Computed values

the exchange reaction RhCl(CO)2(g) + Si2H6(g) → RhH(CO)2(g) + SiH3SiH2Cl(g) was studied in PW6B95-D3(BJ)//ωB97X-D3(BJ) (remark: not checked against measurements; one step's saddle wasn't found in DFT), where its transition-state enthalpy at 298 K (relative to the separated reactants, singlet path, step 2 of 2) equals -57.9 kJ/mol. the exchange reaction BBr3(g) + BH3(g) → BHBr2(g) + BH2Br(g) was studied in ωB97M-V//ωB97X-D3(BJ) (remark: not checked against measurements), where its transition-state enthalpy at 298 K (relative to the separated reactants, singlet path, step 2 of 2) equals -24.0 kJ/mol. Within ωB97M-V//ωB97X-D3(BJ), the exchange reaction TaF5(g) + Al(CH3)3(g) → Ta(CH3)F4(g) + Al(CH3)2F(g) (remark: not checked against measurements) is found to have a transition-state enthalpy at 298 K (relative to the separated reactants, singlet path, step 2 of 2) of -83.4 kJ/mol. the gas-phase ligand exchange HfF4 + SiH2Cl2 → HfHF3 + SiHCl2F was studied in PW6B95-D3(BJ)//ωB97X-D3(BJ) (remark: not checked against measurements), where its transition-state enthalpy at 298 K (relative to the separated reactants, singlet path, step 2 of 2) equals 56.7 kJ/mol.